Calculated properties

| compound | symmetry | system | theory | remark | result |
|---|---|---|---|---|---|
| Si0.5Ge0.5(100)-(2×1) with one Cl per dimer atom | - | etch step (*Si)GeCl3 + Cl(g) → *Si• + GeCl4(g) (Cl• breaking the last Ge-Si back bond, from the Ge side; once the site has reacted with 2 Cl2), initial bond lengths at one Ge site: Ge–Cl 2.17, 2.17, 2.17 Å, Ge–Si 2.52 Å, cell area 1.22 nm² | RPBE//r2SCAN+rVV10 | not checked against measurements; includes the strain of a crowded layer; its electronic state is in doubt; one random arrangement of the alloy; without the halogen atom's spin-orbit coupling | reaction energy to the adsorbed products, referenced to the separated reactants, excluding desorption -4.65 eV |
| zinc-blende ZnS | F-43m | P on S's site, charge +3, C1 symmetry, local vibrational mode: the 2nd highest of 4 found about its light atoms, mainly a stretch of S-P | HSE06 at r2SCAN's lattice | the defect has a further local mode, which wasn't calculated; the cell may be too small | harmonic wavenumber for a supercell of 64 lattice sites with single-k-point sampling 437 cm⁻¹ |
| bare monoclinic HfO2(-111) | - | Cl atom (in Cl3Si; bonded to Si; one of 2 alike) of the adsorbed product of the step SiCl4 → SiCl3* + Cl*, coverage 0.76 per nm² | r2SCAN+rVV10 | the product may have lower forms | chlorine–silicon bond length 2.02 Å; perpendicular height above the outermost heavy atom of the adsorbate-free substrate 3.0 Å |
| hydroxylated wurtzite ZnO(0001) surface with 5.6 OH per nm² in bridge sites | - | surface O atom (bonded to Zn, and to C of the adsorbate; accepting an H bond from O; 0.6 Å above the adsorbate-free surface's top heavy atom) beside intact adsorbed hexafluoroacetylacetone (enol), adsorbed at a surface density of 0.92 × 10¹⁴ per cm² | r2SCAN+rVV10 | the slab has an unscreened polarization field; a bond of the surface opens | oxygen–zinc bond length 1.96 Å; distance from surface O to the bonded C atom of the adsorbate 1.35 Å; H···acceptor distance of the hydrogen bond accepted from O 1.69 Å |
| iridium monosilicide (IrSi) | No. 62 | one excess Ag atom, kick-out configuration on an Ir site | r²SCAN | - | Ag Bader charge 0.05 e; atomic magnetic moment of silver 0 μ_B; Ω_rel 23.0 Å³; nearest Ag–Si separation 2.53 Å; nearest Ag–Ir separation 2.76 Å |
| quartz (silica) | No. 154 | sulfur substituting for oxygen next to zirconium substituting for silicon, M_tot = 1 μ_B at q = +1, M_tot = 0 μ_B at q = 0 | HSE06 | it has rearranged away from the named sites; one vibration describes it poorly; such barriers missed their lab check, and real ones can be far lower | classical hole-capture energy barrier from the crossing of the configuration-coordinate curves, initial charge 0 0.21 eV; non-radiative hole-capture barrier by Marcus theory, starting from charge state 0 0.09 eV |
| hydroxylated anatase TiO2(001), with 4.7 terminal OH per nm² | - | C atom (in C3H6O; bonded to 3 H and C; one of 2 alike) of reacted acetone (turned into C3H7O2 (with OH from the slab, on Ti)), coverage 0.78 per nm² | HSE06 ΔSCF on r2SCAN+rVV10 geometries | not checked against measurements; the real surface's full reconstruction is left out; other products may be lower | ΔE_B(C 1s) versus C bonded to 3 H and C in acetone vapour -1.02 eV |
| V_N carrying 2 extra F atoms near the Si3N4 interface with the polar faces of Al0.25Ga0.75N | - | in Al0.25Ga0.75N, 1.4 Å from the metal-polar Al0.25Ga0.75N(0001)/Si3N4 interface (no. 1) | r²SCAN | one site in one model; the same calculation in HSE06 missed its lab check | E_t − E_v (+1/-1), Al0.25Ga0.75N 2.52 eV |